vapor-phase H2 addition to WO2Cl2 producing W(OH)2Cl2 by ωB97X-D3(BJ) → entropy of activation at 298 K and 1 bar (singlet pathway, from separated reactants) -126.8 J/(mol K), ZPE correction to the singlet barrier height measured from the isolated reactants 7.4 kJ mol⁻¹
the gas-phase silylation SiH(N(CH3)2)3 + SiH4 → CH3N(CH3)Si(N(CH3)2)(SiH3)N(CH3)CH3 + H2 by ωB97X-D3(BJ) → entropy of activation at 298 K and 1 bar (singlet pathway, from separated reactants) -158.4 J/(mol K), ZPE correction to the singlet barrier height measured from the isolated reactants 3.3 kJ mol⁻¹
RhCl(CO) + N2O → RhOCl(CO) + N2 (O transfer, gas phase) by ωB97X-D3(BJ) → ΔS_act at 298 K and 1 bar (triplet PES, separated reactants as reference) -127.0 J/(mol K), ΔZPE‡ relative to separated reactants (triplet path) -4.3 kJ mol⁻¹
the gas-phase ligand exchange TiF4 + SiH2I2 → TiF3I + SiH2FI by ωB97X-D3(BJ) → entropy of activation at 298 K and 1 bar (singlet pathway, from separated reactants) -161.5 J/(mol K), ZPE correction to the singlet barrier height measured from the isolated reactants 3.5 kJ mol⁻¹
gas-phase abstraction Pt(MeCp)(CH3)3 + H → Pt(cyclo[C(CH2)CHCHCHCH])(CH3)3 + H2 by ωB97X-D3(BJ) → activation entropy at 298 K and 1 bar relative to the separated reactants on the doublet surface -95.9 J/(mol K), vibrational zero-point component of Δ‡H on the doublet PES referenced to the separated reactants -6.1 kJ mol⁻¹
gas-phase reaction Hf(CH3)2Cp2 + HOSiH2OSiH2OH → Hf(OSiH2OSiH2OH)(CH3)Cp2 + CH4, path: proton relay through the neighboring OH; second reactant: a molecular model of a pair of neighbouring silanols; surface modeled: silica by ωB97X-D3(BJ) → entropy of activation at 298 K and 1 bar (singlet pathway, from separated reactants) -221.5 J/(mol K), ZPE correction to the singlet barrier height measured from the isolated reactants 2.1 kJ mol⁻¹
gas-phase addition Mo((CH3)3CN)2(N(CH3)2)2 + H2O → Mo((CH3)3CNH)((CH3)3CN)(N(CH3)2)2(OH) by ωB97X-D3(BJ) → entropy of activation at 298 K and 1 bar (singlet pathway, from separated reactants) -187.2 J/(mol K), ZPE correction to the singlet barrier height measured from the isolated reactants 3.6 kJ mol⁻¹
gas-phase silylation reaction YCl3 + Si2H6 → Y(SiH3)Cl2 + SiH3Cl by ωB97X-D3(BJ) → entropy of activation at 298 K and 1 bar (singlet pathway, from separated reactants) -155.1 J/(mol K), ZPE correction to the singlet barrier height measured from the isolated reactants 3.2 kJ mol⁻¹
gas-phase reaction HfCpCl3 + SiH(OSiH3)3 → HfHCpCl2 + SiCl(OSiH3)3, second reactant: a molecular model of a hydride; surface modeled: silica by ωB97X-D3(BJ) (remark: another of the model's groups binds in the highest saddle, which may lie too low) → entropy of activation at 298 K and 1 bar (singlet pathway, from separated reactants) -239.7 J/(mol K), ZPE correction to the singlet barrier height measured from the isolated reactants 8.0 kJ mol⁻¹
gas-phase reaction WF6 + HCl → WClF5 + HF by ωB97X-D3(BJ) → entropy of activation at 298 K and 1 bar (singlet pathway, from separated reactants) -130.1 J/(mol K), ZPE correction to the singlet barrier height measured from the isolated reactants 2.6 kJ mol⁻¹
gas-phase ligand exchange Ru(C2H5)Cp(CO)2 + AlH3 → RuHCp(CO)2 + AlH2(C2H5) by ωB97X-D3(BJ) → entropy of activation at 298 K and 1 bar (singlet pathway, from separated reactants) -157.7 J/(mol K), ZPE correction to the singlet barrier height measured from the isolated reactants 5.3 kJ mol⁻¹
gas-phase reaction NbF5 + HCl → NbClF4 + HF by ωB97X-D3(BJ) → entropy of activation at 298 K and 1 bar (singlet pathway, from separated reactants) -139.3 J/(mol K), ZPE correction to the singlet barrier height measured from the isolated reactants 0.9 kJ mol⁻¹